When ScGa2Al2N5 in R3m (+1% biaxial strain in the (0001) plane, other dimensions held) is calculated with PET-OMat-S (machine-learned potential), the energy relative to the unstrained cell is 2.940 meV/atom and the mean in-plane stress, positive in tension is 3.912 GPa.

When GaAl4N5 in I4/m (+1.5% uniaxial strain along [001], other dimensions held) is calculated with DFT (r2SCAN), the energy relative to the unstrained cell is 2.376 meV/atom and the uniaxial stress, positive in tension is 6.183 GPa.

When hexagonal SiC in P$\bar{6}$m2 (-0.5% uniaxial strain along [11-20]) is calculated with r²SCAN+rVV10, the energy relative to the unstrained cell is 0.546 meV/atom and the uniaxial stress, positive in tension is -2.472 GPa.

When 1T-SiTe$_{2}$ in P$\bar{3}$m1 (-1.2% biaxial strain in the (0001) plane) is calculated with rVV10, the energy relative to the unstrained cell is 2.748 meV/atom and the mean in-plane stress, positive in tension is -1.436 GPa.

We ran DFT (PBEsol) on stannite Cu2ZnGeS4 in I-42m (+1.6% uniaxial strain along [001]) and found that its energy relative to the unstrained cell is 0.900 meV/atom and its uniaxial stress, positive in tension is 1.007 GPa.

When monoclinic AuAgPt$_{2}$ in P2/m (+2% biaxial strain in the (001) plane, other dimensions held) is calculated with EAM (force field), the energy relative to the unstrained cell is 16.91 meV/atom and the mean in-plane stress, positive in tension is 7.993 GPa.

We ran DFT (r2SCAN) on rhombohedral ordered CaS$_{0.5}$Se$_{0.5}$ in R$\bar{3}$m (+1.5% uniaxial strain along [0001], other dimensions held) and found that its energy relative to the unstrained cell is 1.550 meV/atom and its uniaxial stress, positive in tension is 1.470 GPa.

We ran r²SCAN+D3(BJ)-ATM+SOC on trigonal AlIn$_{5}$P$_{4}$Sb$_{2}$ in P3m1 (-1.5% uniaxial strain along [1-100]) and found that its energy relative to the unstrained cell is 1.501 meV/atom and its uniaxial stress, positive in tension is -1.174 GPa.